Computed values

[r²SCAN] orthorhombic zinc cadmium actinium oxide (ZnCdAc₄O₈) (space group Cmmm) (remark: doubtful: the cell and its end members may not have kept one structure): energy of mixing ΔE_mix (reference states: ZnAc₂O₄ and CdAc₂O₄, both in space group I4/mmm) = -1.939 meV/atom